optB88-vdW//rev-vdW-DF2 gives the reaction Zn(C2H5)2F* → Zn(C2H5)F* + C2H5* on W(110) (remark: the same calculation in rev-vdW-DF2 missed its lab check; an adsorbate has partly split) a reaction barrier measured from the adsorbed reactant of 0.05 eV.
LAK on r2SCAN geometries gives an O atom (bonded to 1 In, 2 Ga and 1 Zn; 3.15 Å from the defect) at interstitial H (charge -1; as a hydroxyl; nearest metals Zn at 2.3 Å, Ga at 2.5 Å, Zn at 2.8 Å, Ga at 2.9 Å and Ga at 3.2 Å) in am-InGaZnO₄ (remark: such values missed their lab check; a learned potential made the glass; it may ionize in a larger cell; metals trap two of the electrons, and in HSE06 such forms are almost never as stable as charge +1; includes a lasting rearrangement of the glass) a ¹⁷O quadrupole coupling C_Q (eQV_zz/h) of 3.37 MHz.